{"formula": "Fr2AgPS4", "sg": "P-1", "xc": "r²SCAN+rVV10", "⟨q_Bader⟩(Fr) [e]": 0.83, "⟨q_Bader⟩(Ag) [e]": 0.39, "⟨q_Bader⟩(P) [e]": 1.54, "⟨q_Bader⟩(S) [e]": -0.90}
{"formula": "Mg5In4", "sg": "P6_3/mcm", "xc": "r²SCAN", "⟨q_Bader⟩(Mg) [e]": 1.40, "⟨q_Bader⟩(In) [e]": -1.74}
{"formula": "CrRh5Ir2", "sg": "I4/mmm", "xc": "r²SCAN", "⟨q_Bader⟩(Cr) [e]": 1.02, "⟨q_Bader⟩(Rh) [e]": -0.16, "⟨q_Bader⟩(Ir) [e]": -0.11}
{"formula": "Ti3NbC4", "sg": "Cmmm", "xc": "r²SCAN", "⟨q_Bader⟩(Ti) [e]": 1.79, "⟨q_Bader⟩(Nb) [e]": 1.92, "⟨q_Bader⟩(C) [e]": -1.82}
{"formula": "NbV2Ru", "sg": "Fm-3m", "xc": "r²SCAN", "⟨q_Bader⟩(Nb) [e]": 0.22, "⟨q_Bader⟩(V) [e]": 0.73, "⟨q_Bader⟩(Ru) [e]": -1.68}
{"formula": "Ge2OF5", "sg": "C2/m", "xc": "r²SCAN", "⟨q_Bader⟩(Ge) [e]": 2.47, "⟨q_Bader⟩(O) [e]": -1.26, "⟨q_Bader⟩(F) [e]": -0.74}
{"formula": "TiNbGa6", "sg": "P4/mmm", "xc": "r²SCAN", "⟨q_Bader⟩(Ti) [e]": 1.18, "⟨q_Bader⟩(Nb) [e]": 0.72, "⟨q_Bader⟩(Ga) [e]": -0.32}
{"formula": "CuAgAu2", "sg": "I4/mmm", "xc": "r²SCAN", "⟨q_Bader⟩(Cu) [e]": 0.35, "⟨q_Bader⟩(Ag) [e]": 0.18, "⟨q_Bader⟩(Au) [e]": -0.27}
{"formula": "HfTi4Zn5", "sg": "P4/mmm", "xc": "r²SCAN", "⟨q_Bader⟩(Hf) [e]": 1.04, "⟨q_Bader⟩(Ti) [e]": 1.08, "⟨q_Bader⟩(Zn) [e]": -1.07}
{"formula": "TlMn2Cl5", "sg": "Cmcm", "xc": "r²SCAN+U+rVV10", "⟨q_Bader⟩(Tl) [e]": 0.77, "⟨q_Bader⟩(Mn) [e]": 1.46, "⟨q_Bader⟩(Cl) [e]": -0.74}
{"formula": "Pd8SnSb2", "sg": "C2/m", "xc": "r²SCAN", "⟨q_Bader⟩(Pd) [e]": -0.25, "⟨q_Bader⟩(Sn) [e]": 0.81, "⟨q_Bader⟩(Sb) [e]": 0.61}
{"formula": "Ba2AuGaN", "sg": "P21/m", "xc": "r²SCAN+rVV10", "⟨q_Bader⟩(Ba) [e]": 1.28, "⟨q_Bader⟩(Au) [e]": -1.25, "⟨q_Bader⟩(Ga) [e]": 0.39, "⟨q_Bader⟩(N) [e]": -1.71}
{"formula": "LaInO3 (lanthanum indium oxide)", "sg": "P2_1/m", "xc": "r²SCAN", "⟨q_Bader⟩(La) [e]": 2.17, "⟨q_Bader⟩(In) [e]": 1.87, "⟨q_Bader⟩(O) [e]": -1.35}
{"formula": "Ca2Pd4AgSn3", "sg": "P-4m2", "xc": "r²SCAN", "⟨q_Bader⟩(Ca) [e]": 1.46, "⟨q_Bader⟩(Pd) [e]": -0.81, "⟨q_Bader⟩(Ag) [e]": -0.20, "⟨q_Bader⟩(Sn) [e]": 0.17}
{"formula": "K2SnHBr5", "sg": "Cmc2_1", "xc": "r²SCAN+rVV10", "⟨q_Bader⟩(K) [e]": 0.85, "⟨q_Bader⟩(Sn) [e]": 1.19, "⟨q_Bader⟩(H) [e]": 0.22, "⟨q_Bader⟩(Br) [e]": -0.62}
{"formula": "As (arsenic)", "sg": "Cmce", "xc": "r²SCAN+rVV10", "⟨q_Bader⟩(As) [e]": 0.00}
{"formula": "AgCu2Se2", "sg": "P-3m1", "xc": "r²SCAN+rVV10", "⟨q_Bader⟩(Ag) [e]": 0.25, "⟨q_Bader⟩(Cu) [e]": 0.39, "⟨q_Bader⟩(Se) [e]": -0.51}
{"formula": "Na3Pt9B5", "sg": "Cmcm", "xc": "r²SCAN", "⟨q_Bader⟩(Na) [e]": 0.83, "⟨q_Bader⟩(Pt) [e]": -0.49, "⟨q_Bader⟩(B) [e]": 0.38}
{"formula": "La2Ag2Sn", "sg": "P4/mbm", "xc": "r²SCAN", "⟨q_Bader⟩(La) [e]": 1.37, "⟨q_Bader⟩(Ag) [e]": -0.92, "⟨q_Bader⟩(Sn) [e]": -0.91}
{"formula": "HfPd6Ga", "sg": "P4/mmm", "xc": "r²SCAN", "⟨q_Bader⟩(Hf) [e]": 1.87, "⟨q_Bader⟩(Pd) [e]": -0.42, "⟨q_Bader⟩(Ga) [e]": 0.65}
{"formula": "CoRu3Al4", "sg": "I4/mmm", "xc": "r²SCAN", "⟨q_Bader⟩(Co) [e]": -1.20, "⟨q_Bader⟩(Ru) [e]": -2.32, "⟨q_Bader⟩(Al) [e]": 2.04}
{"formula": "Li2CrV3O8", "sg": "C2/c", "xc": "r²SCAN+U", "⟨q_Bader⟩(Li) [e]": 0.90, "⟨q_Bader⟩(Cr) [e]": 1.84, "⟨q_Bader⟩(V) [e]": 2.11, "⟨q_Bader⟩(O) [e]": -1.25}
{"formula": "MnIBr", "sg": "P2_1/c", "xc": "r²SCAN+U+rVV10", "⟨q_Bader⟩(Mn) [e]": 1.28, "⟨q_Bader⟩(I) [e]": -0.59, "⟨q_Bader⟩(Br) [e]": -0.69}
{"formula": "LiCuV4O12", "sg": "C2", "xc": "r²SCAN", "⟨q_Bader⟩(Li) [e]": 0.92, "⟨q_Bader⟩(Cu) [e]": 1.58, "⟨q_Bader⟩(V) [e]": 2.29, "⟨q_Bader⟩(O) [e]": -0.97}